First-principles data

Compound & Space group & System & Method & Result \\
\hline
orthorhombic MoNbN2 & Pmc21 & - & SevenNet-0 (machine-learned potential) & lowest zone-center optical phonon frequency (negative if imaginary) 110.6 cm-1 \\
cubic InCo2Hf & Fm-3m & - & PBEsol & lowest zone-center optical phonon frequency (negative if imaginary) 169.4 cm-1 \\
tetragonal Zn4S2SeTe & I-42m & - & MACE-MPA-0 (machine-learned potential) & lowest zone-center optical phonon frequency (negative if imaginary) 68.41 cm-1 \\
trigonal GaAl3As2Bi2 & P3m1 & using the GaAl3As2Sb2 cell parameters & PBEsol & lowest zone-center optical phonon frequency (negative if imaginary) 25.52 cm-1 \\
Li2SOH2 & Pmn21 & - & B3LYP & lowest zone-center optical phonon frequency (negative if imaginary) 120.9 cm-1 \\
rhombohedral SnInCu3Se2 & R-3m & - & PET-OMat-S (machine-learned potential) & lowest zone-center optical phonon frequency (negative if imaginary) 18.88 cm-1 \\
monoclinic P4SeTe5 & C2/m & - & PET-OMat-S (machine-learned potential) & lowest zone-center optical phonon frequency (negative if imaginary) -128.7 cm-1 \\
tetragonal W3V & P4/mmm & - & HSE12 & lowest zone-center optical phonon frequency (negative if imaginary) 161.2 cm-1 \\
CrB-type NbB & Cmcm & +3% biaxial strain in the (010) plane & r²SCAN & lowest zone-center optical phonon frequency (negative if imaginary) 197.7 cm-1 \\
cubic ZrLu3 & Pm-3m & using the Sc3Zr cell parameters & PBEsol & lowest zone-center optical phonon frequency (negative if imaginary) 114.3 cm-1; electron-phonon interaction constant lambda 0.584; electronic mean free path ℓ at 300 K 3.483 nm \\
rhombohedral Pb5Se4Te & R3m & using the Hg5Se4Te cell parameters & r²SCAN & lowest zone-center optical phonon frequency (negative if imaginary) -46.21 cm-1 \\
cubic AlGaCu & F-43m & - & HISS & lowest zone-center optical phonon frequency (negative if imaginary) 188.5 cm-1 \\